First-principles data

[DFT-PBEsol] intermetallic Ba2Rh2Zn [R-3m], (11-20) facet, d_slab = 4.4 Å: N(E) within ~0.2 eV of E_F = 0.531 states/eV per atom
[DFT-HSE06] hafnium arsenide Hf2As [P-62m], (10-10) facet, d_slab = 18.7 Å: N(E) within ~0.2 eV of E_F = 0.419 states/eV per atom
[DFT-r2SCAN] hafnium sulfide Hf2S [P6_3/mmc], (11-20) facet, d_slab = 8.4 Å: N(E) within ~0.2 eV of E_F = 0.553 states/eV per atom
[DFT (LDA)] titanium carbide Ti2C [Pnma], (100) facet, d_slab = 9.9 Å: N(E) within ~0.2 eV of E_F = 0.871 states/eV per atom
[DFT (LDA)] manganese gallium germanide MnGaGe [I4/mmm], (100) facet, d_slab = 7.8 Å: N(E) within ~0.2 eV of E_F = 0.613 states/eV per atom, largest atomic spin magnetic moment = 3.861 Bohr magnetons
[HISS] V3Ga2 [P4/mbm], (100) surface, 9.8 Å film: N(E) within ~0.2 eV of E_F = 0.499 states/eV per atom
[DFT-PBEsol] intermetallic CoCuSn4, (11-20)-oriented slab, parent-cubic {110} orientation, thickness of about 9 Å, with replacement of the outermost tin by silver: N(E) within ~0.2 eV of E_F = 0.673 states/eV per atom, largest atomic spin magnetic moment = 1.303 Bohr magnetons
[DFT-PBEsol] intermetallic Sr5AgZn4 [P4/mmm], (110) facet, d_slab = 5.4 Å (remark: doubtful): N(E) within ~0.2 eV of E_F = 0.805 states/eV per atom
[BLYP] intermetallic Ti3FeIr2 [P4/mmm]: N(E) within ~0.2 eV of E_F = 0.814 states/eV per atom
[r2SCAN+D3(BJ)-ATM] Ti6CN2 [P42/mnm], (001) surface, 18.2 Å film: N(E) within ~0.2 eV of E_F = 0.651 states/eV per atom
[DFT-r2SCAN] MgIn2P2 [P63/mmc], (10-10) surface, 10.2 Å film: N(E) within ~0.2 eV of E_F = 0.576 states/eV per atom
[mBEEF] GdCuGa3 [I4mm]: N(E) within ~0.2 eV of E_F = 0.248 states/eV per atom, spin polarisation of the electronic states near the Fermi level = -16.71 %, largest atomic spin magnetic moment = 6.914 Bohr magnetons
[DFT-HSE06] cobalt titanium sulfide CoTi2S4 [C2/m]: N(E) within ~0.2 eV of E_F = 0.433 states/eV per atom
[DFT-HSE06] zirconium manganese aluminum silicide Zr3MnAl3Si2 [P-62m], (10-10) facet, d_slab = 17.0 Å: N(E) within ~0.2 eV of E_F = 0.311 states/eV per atom
[HISS] intermetallic LaPdAgSn2 [P4/nmm], (100) facet, d_slab = 4.6 Å: N(E) within ~0.2 eV of E_F = 0.567 states/eV per atom
[r2SCAN+rVV10] strontium osmium oxide SrOsO3 [C2/m]: N(E) within ~0.2 eV of E_F = 0.272 states/eV per atom
[DFT-r2SCAN] Ir3PtGa4 [P4/mmm], (110) surface, 6.2 Å film: N(E) within ~0.2 eV of E_F = 0.637 states/eV per atom
[DFT-HSE06] scandium selenide Sc3Se [Cmcm]: N(E) within ~0.2 eV of E_F = 0.722 states/eV per atom
[DFT-r2SCAN] TaFeRhZn [F-43m]: N(E) within ~0.2 eV of E_F = 0.142 states/eV per atom
[DFT-r2SCAN] BaSrAu4 [P6/mmm], (11-20) surface, 9.5 Å film: N(E) within ~0.2 eV of E_F = 0.334 states/eV per atom
[DFT-HSE06] Zr8N2O [C2/m], (010) facet, d_slab = 3.8 Å: N(E) within ~0.2 eV of E_F = 0.590 states/eV per atom
[DFT-r2SCAN] intermetallic MgScZr2 [P4mm]: N(E) within ~0.2 eV of E_F = 1.146 states/eV per atom, average band velocity magnitude at E_F = 2.010 10⁵ m/s
[r2SCAN+rVV10] VCr7 [I4/mmm]: N(E) within ~0.2 eV of E_F = 0.533 states/eV per atom
[DFT-PBEsol] copper zirconium phosphide CuZrP2 [P4/nmm], (100) facet, d_slab = 7.1 Å: N(E) within ~0.2 eV of E_F = 0.422 states/eV per atom